Computed values

Q: What does r²SCAN give for ScSeS in C2/m (at T = 300 K)?
A: The heat-carrier mean free path (median) is 26 nm, the median v$_g$ (heat carriers) is 2.4 km/s and the median τ$_{ph}$ (heat carriers) is 11 ps.

Q: What does r²SCAN give for L10 MnAl (at T = 300 K)?
A: The heat-carrier mean free path (median) is 23 nm, the median v$_g$ (heat carriers) is 3.3 km/s and the median τ$_{ph}$ (heat carriers) is 6.9 ps.

Task: estimate the r2SCAN+rVV10 result for CsNdTe$_2$ in R$\bar{3}$m (at T = 300 K).
Answer: heat-carrier mean free path (median) 15 nm, median v$_g$ (heat carriers) 1.5 km/s and median τ$_{ph}$ (heat carriers) 10 ps

Task: estimate the r2SCAN+rVV10 result for La$_2$OSe$_2$ in Pnma (at T = 300 K).
Answer: heat-carrier mean free path (median) 21 nm, median v$_g$ (heat carriers) 1.9 km/s and median τ$_{ph}$ (heat carriers) 11 ps